Computed values

YRuIr (space group Imma) (-1.5% biaxial strain in the (001) plane) was studied in HSE06, where its volume equals 17 Å³/atom.

Mg2AuAs (space group Fm-3m) was studied in r²SCAN+D3(BJ), where its volume equals 18 Å³/atom.